{"compound": "rock-salt hafnium carbide", "space_group": "Fm-3m", "system": "shear strain of +1.5% between the [001] and [110] directions", "method": "PBE", "remark": "without LO-TO splitting", "top optical phonon [cm⁻¹]": 431}
{"compound": "Ir-Ag-Cu compound IrAgCu2", "space_group": "P3m1", "method": "PET-OMAD-S (machine-learned potential)", "remark": "without LO-TO splitting", "top optical phonon [cm⁻¹]": 245}